First-principles data

Q: What does DFT-HSE06 give for AuSr3N (Pm-3m)?
A: The density of electronic states g(E) within roughly 0.2 eV on either side of the Fermi level is 0.447 states/eV per atom, the modulus of rigidity (Hill average) is 23.45 GPa, the Young's modulus E in the Hill approximation is 59.52 GPa, the elastic constant C11 is 83.48 GPa, the elastic constant C12 is 22.64 GPa and the elastic constant C44 is 19.69 GPa.

Q: What does LAK give for RuPtW (P4/nmm)?
A: The density of electronic states g(E) within roughly 0.2 eV on either side of the Fermi level is 0.554 states/eV per atom.

Q: What does OFR2 give for Au2YGe2 (I4/mmm) (on the lattice of YPd2Ge2)?
A: The density of electronic states g(E) within roughly 0.2 eV on either side of the Fermi level is 0.234 states/eV per atom.

Task: estimate the DFT-HSE06 result for AlCoIrTi (F-43m) (at 12 GPa).
Answer: density of electronic states g(E) within roughly 0.2 eV on either side of the Fermi level 0.196 states/eV per atom, electron spin polarization in an energy window around EF 100 % and maximum local spin moment 1.530 μ_B